First-principles data

When HfAl (P4/mmm) is calculated with r²SCAN, the density ρ is 9.16 g/cm³, the energy relative to competing phases is 85 meV atom⁻¹ and the Fermi-level density of states is 0.65 per eV per atom. When HfAl (Bf type, Cmcm) is measured, the density is 8.97 g/cm³ (powder, directly measured density).
We ran r²SCAN on Ca2TiSnO6 (P2_1/c) and found that its density ρ is 4.84 g/cm³, its energy relative to competing phases is 9 meV atom⁻¹ and its cohesion energy is 5.88 eV/atom.
When Pd3SnH (Pm-3m) is calculated with r²SCAN, the density ρ is 10.89 g/cm³, the energy relative to competing phases is 31 meV atom⁻¹, the cohesion energy is 3.94 eV/atom and the Fermi-level density of states is 0.56 per eV per atom.
When BaCuAs (P6_3/mmc) is calculated with r²SCAN, the density ρ is 6.09 g/cm³, the energy relative to competing phases is -41 meV atom⁻¹, the cohesion energy is 3.84 eV/atom and the Fermi-level density of states is 0.06 per eV per atom.
When Pr3Rh7Pd2 (R-3m) is calculated with r²SCAN, the density ρ is 10.38 g/cm³, the energy relative to competing phases is 13 meV atom⁻¹ and the Fermi-level density of states is 0.76 per eV per atom.
When MgMnSiO4 olivine is calculated with r2SCAN+rVV10, the density ρ is 3.73 g/cm³, the energy relative to competing phases is -2 meV atom⁻¹ and the cohesion energy is 5.86 eV/atom.
When CuNb2Te4 (Pm) is calculated with r2SCAN+rVV10, the density ρ is 7.36 g/cm³, the energy relative to competing phases is 18 meV atom⁻¹, the cohesion energy is 4.41 eV/atom and the Fermi-level density of states is 0.43 per eV per atom.
When Y4GeSe3 (I4/mmm) is calculated with r²SCAN, the density ρ is 5.67 g/cm³, the energy relative to competing phases is -3 meV atom⁻¹, the cohesion energy is 5.38 eV/atom and the Fermi-level density of states is 0.33 per eV per atom.